## bare Ru(0001), HfCl4 adsorbed on a full inhibitor layer of C6H6 (bound by C6H6 → C6H6*; 2.5 per nm²), less one molecule per cell,, 1.57 nm² cell
optB88-vdW//r2SCAN+rVV10 results
remark: not checked against measurements; the inhibitors move aside, over an unknown barrier
molecular adsorption energy (negative if bound): -2.38 eV